r2SCAN+rVV10 shifted to the HSE06 gap run on Cs4SiS4 (space group P4_2/nmc) finished: refractive index for 589 nm light polarised normal to the c axis = 1.96, refractive index n in the crystallographic c direction at λ = 589 nm = 1.95
r2SCAN+rVV10 run on La5CTe4 (space group I4) finished: Bader volume averaged over La sites = 24.4 Å³, Bader volume averaged over C sites = 24.6 Å³, Bader volume averaged over Te sites = 41.7 Å³
r2SCAN run on VNiPd4 (space group C2/m) finished: ρλ product along the least favorable axis = 12.7 ×10⁻¹⁶ Ω m², spin polarisation of the current = -25 %
r2SCAN run on FrRhF4 (space group C2/c) finished: distance between the nearest rhodium and fluorine atoms = 1.96 Å, distance between the nearest francium and fluorine atoms = 3.00 Å